diamond cubic Si (space group Fd-3m), B on Si's site next to Pt on Si's site, charge 0, spin 1/2, about C3v symmetry, nucleus: Si with 1 B at 2.07 Å and 3 Si at 2.38 to 2.40 Å, 2.07 Å from the atom with the most spin, mean of 3 alike | PBEsol on HSE06 geometries | Voronoi spin population of the atom: 0.017 electrons